Simulation summary

- polar o-HfO₂ with 3.12% of the cations replaced by Mg and 1.56% of the O sites left vacant as compensation, (001) film, -3% biaxial strain, Hf₃₁MgO₆₃ SQS cell, homogeneous polarization switching via Pbcm with O crossing the cation planes: LDA (remark: the same calculation in r2SCAN+rVV10 missed its lab check; real films switch at far lower fields) intrinsic coercive field from the path's steepest slope (forward) 21.5 MV/cm, intrinsic coercive field from the path's steepest slope (backward) 21.1 MV/cm